Computed values

r2SCAN predicts that Ni2Al (space group No. 62) has a plasma frequency of 4.03 eV, a rms Fermi velocity of 3.33 ×10⁵ m/s, a resistivity times mean free path of 11.8 ×10⁻¹⁶ Ω m², a lowest plasma frequency of 2.65 eV, a highest plasma frequency of 5.20 eV and a resistivity times mean free path along best axis of 8.75 ×10⁻¹⁶ Ω m².
r2SCAN+U gives Ba3Fe2PtO9 (space group No. 164) a plasma frequency of 1.11 eV, a rms Fermi velocity of 1.47 ×10⁵ m/s, a resistivity times mean free path of 66.5 ×10⁻¹⁶ Ω m², a lowest plasma frequency of 0.10 eV, a highest plasma frequency of 1.35 eV and a resistivity times mean free path along best axis of 44.5 ×10⁻¹⁶ Ω m².
r2SCAN predicts that BaIr2In9 (space group No. 191) has a plasma frequency of 2.86 eV, a rms Fermi velocity of 6.91 ×10⁵ m/s, a resistivity times mean free path of 42.6 ×10⁻¹⁶ Ω m², a lowest plasma frequency of 2.61 eV, a highest plasma frequency of 3.29 eV and a resistivity times mean free path along best axis of 33.5 ×10⁻¹⁶ Ω m².
r2SCAN gives Nb10Ga6C (space group No. 162) a plasma frequency of 3.00 eV, a rms Fermi velocity of 2.95 ×10⁵ m/s, a resistivity times mean free path of 18.9 ×10⁻¹⁶ Ω m², a lowest plasma frequency of 2.07 eV, a highest plasma frequency of 4.29 eV and a resistivity times mean free path along best axis of 10.5 ×10⁻¹⁶ Ω m².